compound	space group	system	method	remark	result	observed
lanthanum gadolinium selenide (La6GdSe8)	Fm-3m	-	PBEsol	-	spin polarisation near the Fermi level -39.58 %; shear modulus (Hill average) 34.30 GPa; Young's modulus (Hill average) 87.56 GPa; elastic constant C11 161.8 GPa; elastic constant C12 16.94 GPa; elastic constant C44 19.70 GPa	-
copper silver iridium bromide (CuAgIrBr6)	R3	-	LDA	doubtful: the smearing may have much effect on the result	spin polarisation near the Fermi level -18.66 %; largest spin moment on one atom 0.195 μB	-
Ba3Fe2GeO9	P-3m1	-	HLE17	-	spin polarisation near the Fermi level -33.15 %; largest spin moment on one atom 3.570 μB	-
FePdS2	P-6m2	at 8 GPa	HSE06	doubtful	spin polarisation near the Fermi level 57.04 %; largest spin moment on one atom 2.904 μB	-
PbSrCrSnO6	F-43m	on the lattice of BaSrCrSnO6	GAM	-	spin polarisation near the Fermi level 100 %; largest spin moment on one atom 2.320 μB	-
Tm-Pd-Pt-Bi compound Tm2PdPtBi2	P-4m2	-	HSE06	-	spin polarisation near the Fermi level -83.87 %; largest spin moment on one atom 1.974 μB	-
Er-V compound ErV2	P6/mmm	-	HISS	-	spin polarisation near the Fermi level -1.04 %; largest spin moment on one atom 3.011 μB	-
Co5AlSi4	P4/mmm	-	HSE06	doubtful	spin polarisation near the Fermi level 46.55 %	-
sodium chromium fluoride (NaCrF6)	Fm-3m	-	r²SCAN	-	spin polarisation near the Fermi level 100 %; largest spin moment on one atom 1.137 μB	-
lead copper platinum oxide (PbCuPt2O6)	Cmmm	-	PBEsol	-	spin polarisation near the Fermi level -29.50 %; largest spin moment on one atom 0.246 μB	-
Zr3VS3Se5	P3m1	-	r2SCAN+D3(BJ)	-	spin polarisation near the Fermi level 19.60 %; largest spin moment on one atom 1.417 μB	-
MnFe8Pt2Pd	Amm2	+2.25% shear strain between [001] and [010]	EV93	not the ground state	spin polarisation near the Fermi level -57.53 %; largest spin moment on one atom 3.569 μB	-
CaAu3Ni2	P6/mmm	-	r²SCAN	-	spin polarisation near the Fermi level -43.91 %; shear modulus (Hill average) 50.64 GPa; Young's modulus (Hill average) 133.8 GPa; elastic constant C11 176.9 GPa; elastic constant C12 91.08 GPa; elastic constant C13 92.35 GPa	-
Hf-Fe-Ga compound Hf5Fe4Ga	P4/mmm	-	LDA	doubtful	spin polarisation near the Fermi level 21.61 %	-
MnFe3Co2	Pm	-	PBEsol	-	spin polarisation near the Fermi level 14.09 %; largest spin moment on one atom 2.471 μB	-
barium strontium iron oxide (BaSrFe2O6)	P4/mmm	+6.75% shear strain between [001] and [100]	r²SCAN	doubtful	spin polarisation near the Fermi level 29.71 %	-
Ru-Rh-Ni-Cu compound RuRhNi2Cu8	I4/mmm	-	PBEsol	doubtful	spin polarisation near the Fermi level -1.45 %	-
Co3AsO8	R-3m	at 20 GPa	r2SCAN-L	-	spin polarisation near the Fermi level -77.87 %; largest spin moment on one atom 0.493 μB	-
rock-salt nickelous oxide	-	-	rVV10	not the ground state	spin polarisation near the Fermi level -3.02 %; largest spin moment on one atom 1.490 μB	ordered moment = 1.81 μB (for Ni, neutron diffraction)
vanadium titanium molybdenum sulfide (VTiMoS6)	P3m1	on the lattice of WTiMoS6	MS0	-	spin polarisation near the Fermi level 3.32 %; largest spin moment on one atom 1.044 μB	-
Fe-Co-Cu compound FeCo4Cu8	C2/m	at 8 GPa	r²SCAN	-	spin polarisation near the Fermi level -49.08 %; largest spin moment on one atom 2.988 μB	-
Tl4RuO4	C2/m	-	r²SCAN	doubtful	spin polarisation near the Fermi level 89.36 %	-
Fe3Se4 (triiron tetraselenide)	C2/m	-3% uniaxial strain along [100]	PBEsol	doubtful	spin polarisation near the Fermi level 2.38 %	-
Co-Ni-Cu compound CoNi5Cu4	P4/mmm	-1.6% uniaxial strain along [100]	r²SCAN	doubtful	spin polarisation near the Fermi level -48.10 %	-